DFT results

GeSSe, sheet
functional: PET-MAD-S 1.6+D3(BJ) (machine-learned potential)
E_f: -0.18 eV per atom

Hg2SeTe (R3m)
functional: MACE-MPA-0 (machine-learned potential)
cell volume per atom: 34.1 Å^3/atom